DFT results

Task: estimate the r2SCAN+rVV10 result for a cluster of 2 cobalt atoms on a (100)-oriented Si<sub>0.5</sub>Ge<sub>0.5</sub> substrate whose (2×1) surface is passivated with one H per dimer atom (lowest energy found, reactions with the surface allowed) (remark: this method missed its lab check; an atom lies within the surface; includes the cost of raising sunken adatoms to the surface; it reacts with the surface, and a lower structure may well be missing).
Answer: average adatom–adatom binding energy per atom of the cluster, isolated-adatom reference (positive = attractive) 0.09 eV